SrMgAgSn₂ (I-4m2, #119) was studied in PET-OMat-S (machine-learned potential), where its shear modulus (Hill average) equals 20.75 GPa, its Young's modulus (Hill average) equals 53.41 GPa, its elastic constant C11 equals 64.51 GPa, its elastic constant C12 equals 24.49 GPa, its elastic constant C13 equals 29.05 GPa and its elastic constant C33 equals 86.03 GPa. Ta4Mo (R-3m) was studied in EAM (force field), where its shear modulus (Hill average) equals 77.65 GPa, its Young's modulus (Hill average) equals 206.6 GPa, its elastic constant C11 equals 314.6 GPa, its elastic constant C12 equals 153.6 GPa, its elastic constant C13 equals 140.0 GPa and its elastic constant C33 equals 330.8 GPa. CaSnTe2 (P4/mmm) was studied in PBEsol, where its shear modulus (Hill average) equals 24.72 GPa, its Young's modulus (Hill average) equals 62.52 GPa, its elastic constant C11 equals 78.49 GPa, its elastic constant C12 equals 43.39 GPa and its elastic constant C13 equals 9.89 GPa. SrNi₂F₆ (P-31m, #162) was studied in PET-OMat-S (machine-learned potential), where its shear modulus (Hill average) equals 28.62 GPa, its Young's modulus (Hill average) equals 75.68 GPa, its elastic constant C11 equals 114.7 GPa, its elastic constant C12 equals 58.30 GPa, its elastic constant C13 equals 54.39 GPa and its elastic constant C33 equals 84.11 GPa. Within MACE-MPA-0 (machine-learned potential), Pb₃HfTi₂O₉ (P4mm, #99) is found to have a shear modulus (Hill average) of 22.09 GPa, a Young's modulus (Hill average) of 59.90 GPa, an elastic constant C11 of 181.0 GPa, an elastic constant C12 of 83.35 GPa, an elastic constant C13 of 59.10 GPa and an elastic constant C33 of 49.66 GPa. Within PET-OMat-S (machine-learned potential), ordered In₀.₆Ga₀.₄P₀.₂As₀.₈ (Imm2, #44) is found to have a shear modulus (Hill average) of 30.25 GPa, a Young's modulus (Hill average) of 76.46 GPa, a Poisson's ratio (Hill average) of 0.264, a Vickers hardness (empirical estimate) of 4.568 GPa, a longitudinal speed of sound in a polycrystal of 4.305 km/s and a transverse speed of sound in a polycrystal of 2.439 km/s. Within MACE-MPA-0 (machine-learned potential), Ti3RuAl2 (P4/mmm) is found to have a shear modulus (Hill average) of 48.97 GPa, a Young's modulus (Hill average) of 129.0 GPa, an elastic constant C11 of 212.0 GPa, an elastic constant C12 of 63.92 GPa, an elastic constant C13 of 102.7 GPa and an elastic constant C33 of 120.4 GPa. ordered ZnGe₀.₅Si₀.₅Sb₂ (I-4, #82) was studied in PET-OMAD-S+D3(BJ) (machine-learned potential), where its shear modulus (Hill average) equals 27.55 GPa, its Young's modulus (Hill average) equals 71.25 GPa, its elastic constant C11 equals 81.20 GPa, its elastic constant C12 equals 45.73 GPa, its elastic constant C13 equals 45.72 GPa and its elastic constant C33 equals 80.05 GPa. Within PET-OMat-S (machine-learned potential), GaAl₆Sb₇ (R3m, #160) is found to have a shear modulus (Hill average) of 27.96 GPa, a Young's modulus (Hill average) of 70.38 GPa, an elastic constant C11 of 90.87 GPa, an elastic constant C12 of 30.25 GPa, an elastic constant C13 of 24.62 GPa and an elastic constant C33 of 96.84 GPa. Within rVV10, As₄O₅ (P2₁/m, #11) is found to have a shear modulus (Hill average) of 5.79 GPa, a Young's modulus (Hill average) of 15.48 GPa and a Poisson's ratio (Hill average) of 0.337. Within PET-OMat-S (machine-learned potential), RhNi₃Al₄ (Im-3m, #229) is found to have a shear modulus (Hill average) of 55.44 GPa, a Young's modulus (Hill average) of 149.4 GPa, an elastic constant C11 of 186.6 GPa, an elastic constant C12 of 152.0 GPa, an elastic constant C44 of 114.4 GPa and a Poisson's ratio (Hill average) of 0.348. Within MACE-MPA-0 (machine-learned potential), PdAu₇ (Fm-3m, #225) is found to have a shear modulus (Hill average) of 26.19 GPa, a Young's modulus (Hill average) of 73.95 GPa, an elastic constant C11 of 161.3 GPa, an elastic constant C12 of 129.2 GPa, an elastic constant C44 of 36.35 GPa and a Poisson's ratio (Hill average) of 0.412. Within rVV10, Hf₂SnS₄Se₂ (Cm, #8) is found to have a shear modulus (Hill average) of 19.65 GPa, a Young's modulus (Hill average) of 49.56 GPa and a Poisson's ratio (Hill average) of 0.261. SrPt₆B₂ (P6/mmm, #191) was studied in SevenNet-0 (machine-learned potential), where its shear modulus (Hill average) equals 31.65 GPa, its Young's modulus (Hill average) equals 88.81 GPa, its elastic constant C11 equals 206.2 GPa, its elastic constant C12 equals 123.4 GPa, its elastic constant C13 equals 105.5 GPa and its elastic constant C33 equals 302.1 GPa. Within PET-MAD-S 1.6 (machine-learned potential), SnHgS₂ (P-3m1, #164) is found to have a shear modulus (Hill average) of 8.10 GPa, a Young's modulus (Hill average) of 21.46 GPa, an elastic constant C11 of 80.10 GPa, an elastic constant C12 of 26.98 GPa, an elastic constant C13 of 2.14 GPa and an elastic constant C33 of 17.67 GPa. Within PET-OMat-S (machine-learned potential), CaAgAl₄Ge₂ (R-3m, #166) is found to have a shear modulus (Hill average) of 30.08 GPa, a Young's modulus (Hill average) of 77.60 GPa, an elastic constant C11 of 104.7 GPa, an elastic constant C12 of 46.63 GPa, an elastic constant C13 of 38.42 GPa and an elastic constant C33 of 98.16 GPa.